[HISS] MoCoP (Pnma, No. 62), (1 0 0)-oriented surface, thickness t = 5.7 Å: theoretical bandgap energy = 0.00 eV
[DFT-HSE06] LiHSe (Cc), S substituting for Se, 1 in 24: a = 5.853 angstrom, b-axis lattice constant = 5.861 angstrom, c-axis lattice parameter = 6.383 angstrom, avg. dopant–NN distance = 1.345 angstrom, relative change in volume per atom = -0.617 %
[DFT (LDA)] C15 TiCo2 (Fd-3m, No. 227), Nb-for-Co substitution, 1/16 substitution (remark: doubtful: it includes the strain energy of another functional's geometry): energy of substitution = 0.92 eV
[r²SCAN0] EuFCl (P4/nmm, No. 129): theoretical largest spacing between adjacent energy levels near the Fermi level = 3.665 eV, theoretical HOMO-LUMO energy gap ΔEHL = 3.665 eV, maximum spin magnetic moment on a single atom = 6.664 μB